Calculated properties

1. orthorhombic RaNiO2 (Cmcm): r2SCAN + SOC valence-band spin splitting Δv 0.00 meV, spin-splitting parameter α of the valence band 0.00 eV Å, conduction-band spin splitting Δc 0.00 meV, SOC-induced spin-splitting parameter α (conduction band) 0.00 eV Å
2. orthorhombic AlVO4 (C2221): r2SCAN + SOC valence-band spin splitting Δv 0.00 meV, conduction-band spin splitting Δc 0.00 meV